First-principles data

r²SCAN+rVV10 run on polar o-phase (Pca21) HfO2 (001) film with 6 layers of metal ions and vacuum on both sides, polar axis c, 1×2 cell, with 2 × (OH⁻ added on the positive face and H⁺ added on the negative face), doped with 1 Ta for Hf and 1 N for O per 52 Å² cell, dopants in the outermost cation layer at the polarization's positive face (remark: this method missed its lab check; includes a lasting rearrangement of the host) finished: segregation energy from the film's middle (negative if favorable) = -1.24 eV per Ta